- H at an interstitial site in amorphous Ga-Zn oxide (Ga:Zn = 1:5 at. ratio), number of atoms: 150, sample index: 7, Fermi level: CBM, reference: ½H<sub>2</sub>: HISS (remark: a learned potential made the glass; the activation energy is too high, to judge by measurements) ΔE<sub>f</sub>(min) + ΔE<sub>m</sub>(long-range) for charge state +1 0.81 eV
- oxygen vacancy point defect in non-crystalline In<sub>2</sub>O<sub>3</sub>, averaged over samples, E<sub>F</sub> at the CBM, relative to ½O<sub>2</sub>: HSE06 (remark: a learned potential made the glass; not checked against measurements) ΔE<sub>f</sub>(min) + ΔE<sub>m</sub>(long-range) for charge state +2 2.18 eV
- interstitial H in amorphous In-Ga-Zn oxide (In:Ga:Zn = 5:1:6), 162-atom sample no. 1, Fermi level at the conduction band minimum, against ½H2: HSE06 (remark: a learned potential made the glass; the activation energy is too high, to judge by measurements) ΔE<sub>f</sub>(min) + ΔE<sub>m</sub>(long-range) for charge state +1 -0.10 eV
- interstitial H in amorphous In-Ga oxide (In:Ga = 2:1), 180-atom sample no. 1, Fermi level at the conduction band minimum, against ½H2: HISS (remark: a learned potential made the glass; the activation energy is too high, to judge by measurements) ΔE<sub>f</sub>(min) + ΔE<sub>m</sub>(long-range) for charge state +1 0.35 eV